DFT results

At the GGA-PBEsol level, a rhombohedral Sn2SSe(11-20) slab [R-3m] (4.2 Å thick layer) (remark: doubtful: it includes the strain energy of another functional's geometry) shows an E_surf of 0.21 J/m².

At the GGA-PBEsol level, the (001) surface of stishovite (SiO2) [P42/mnm] (12.1 Å film) shows an E_surf of 2.90 J/m². Experiment gives SiO2 (phase not stated) a mean surface energy of 0.287 J/m².